Computed values

Calculations on Ag2V2O7 in No. 43 with r2SCAN shifted to the HSE06 gap yield a na(589 nm) of 4.18, a n (E ∥ b, λ = 589 nm) of 3.60 and an index of refraction along c at a wavelength of 589 nm of 4.33.